First-principles data

Compound & Functional & Electron barrier from the first layer into the second [eV] & Hole barrier from the first layer into the second [eV] & Calculated first layer's gap [eV] & Calculated second layer's gap [eV] \\
\hline
junction between Al$_{0.9375}$Ga$_{0.0625}$As$_{0.625}$P$_{0.375}$ and GaAs on a (001) GaAs substrate & HSE06 + SOC & 0.0467 & -0.669 & 1.93 & 1.30 \\